Simulation summary

RPBE predicts that Ir on Si's site in NiSi (Pnma) (remark: not checked against measurements) has a formation energy relative to the most stable Ir site in the extreme Ni-rich limit, where a native defect has zero formation energy of 1.28 eV, a formation energy relative to the most stable Ir site in the extreme Si-rich limit, where a native defect has zero formation energy of 5.02 eV and a formation energy relative to the most stable Ir site, at the midpoint of the chemical potential range of 3.15 eV.
RPBE predicts that an Ir_{Al} center in tetragonal CuAl2 (I4/mcm) (remark: not checked against measurements) has a formation energy relative to the most stable Ir site in the extreme Cu-rich limit, where a native defect has zero formation energy of 0.85 eV, a formation energy relative to the most stable Ir site in the extreme Al-rich limit, where a native defect has zero formation energy of 1.98 eV and a formation energy relative to the most stable Ir site, at the midpoint of the chemical potential range of 1.42 eV.